Computed values

CuInW$_{2}$O$_{8}$ (space group P2, no. 3) / r²SCAN / a: 4.810 angstrom / unit cell dimension b: 5.811 angstrom / lattice constant c: 4.986 angstrom
ordered W$_{0.5}$Mo$_{0.5}$ (space group Cmme, no. 67) / GGA-PBEsol / E$_{f}$: 0.00 eV/atom
InGa$_{2}$ (space group Fd$\bar{3}$m, no. 227), point defect Pb$_\text{In}$, 1 out of 8 / r²SCAN+rVV10 / substitutional energy: 0.04 eV
Mo$_{2}$AsS$_{2}$ (010) (space group P2$_{1}$/m, no. 11), 4.7 Å thick film / HSE (remark: doubtful) / work function Φ: 4.42 eV
AgSnSb (110) (space group F$\bar{4}$3m, no. 216), 4.8 Å thick film / GGA-PBEsol / work function Φ: 4.44 eV
Ge$_{6}$SiC (010) (space group Cm, no. 8), 3.8 Å thick film / GGA-PBEsol / ionisation energy: 4.97 eV
Ag$_{2}$HgSnS$_{2}$Te$_{2}$ (space group C2, no. 5), point defect As$_\text{S}$, 1 out of 8 / r²SCAN / a: 13.86 angstrom / unit cell dimension b: 6.074 angstrom / lattice constant c: 6.082 angstrom / mean distance between the dopant and its 4 nearest neighbours: 2.558 angstrom / volume change per atom: 0.445 %
orpiment (As2S3) (space group P21/c), Sb substituting for S (site 1 of 3), 1 in 24 / MACE-MPA-0+D3(BJ) (machine-learned potential) (remark: doubtful: it relaxed to a cell whose proportions differ from the given one's by over 8%) / substitutional energy: 1.16 eV
Ca$_{4}$AgAu$_{3}$Pb$_{8}$ (space group I$\bar{4}$2m, no. 121) / HISS / density of states within about 0.4 eV of the Fermi energy: 0.378 states/eV per atom
CaPtAs (space group P-6m2) / GGA-PBEsol (remark: doubtful) / density of states within about 0.4 eV of the Fermi energy: 0.445 states/eV per atom
Ti$_{2}$Fe$_{3}$As$_{2}$ (space group R3m, no. 160) / GGA-PBEsol / a: 3.984 angstrom / lattice constant c: 19.37 angstrom
Gd$_{3}$FeAlS$_{7}$ (space group P6$_{3}$, no. 173) / GGA-PBEsol / largest local magnetic moment (spin contribution): 6.896 Bohr magnetons